Calculated properties

formula & system & functional & distance from the gold centre to a ligand bromine atom [Å] & θ_Br-Au-Br [deg] \\
\hline
gaseous AuBr2⁻ & singlet, anion of: gold dibromide & ωB97X-D3(BJ) & 2.414 & 180 \\